First-principles data

1. Cs3MoO3Cl3 in R3: HSEsol calculated smallest direct gap 4.731 eV